Simulation summary

Formula, Symmetry, Case, Functional, Work function [eV]
yttrium nickel germanide YNiGe3, "Cmmm, No. 65", "(001) surface, NiGe2 termination above YGe", r²SCAN, 5.07
lanthanum scandium platinum silicide LaScPt2Si2, "P-3m1, No. 164", "(10-10) surface, a half layer of LaSc termination above PtSi", r²SCAN, 2.37
InGeTe2, "R-3m, No. 166", "(10-11) surface, a half layer of In termination above Te", r2SCAN+rVV10, 4.36
C15 LaMg2, -, "(111) surface, a half layer of Mg termination above La", r²SCAN, 2.68
bismuth ruthenium oxide Bi6RuO12, "P-1, No. 2", "(01-1) surface, Bi termination above O and O", r²SCAN, 4.50
niobium phosphide Nb3P, "P42/n, No. 86", "(100) surface, Nb termination above P", r²SCAN, 3.87
A15 Nb3Ge, "Pm-3n, No. 223", "(110) surface, Ge termination above Nb", r²SCAN, 4.70
titanium molybdenum nitride Ti7MoN8, "Fm-3m, No. 225", "(110) surface, a half layer of Ti4N4 termination above Ti3MoN4", r²SCAN, 3.60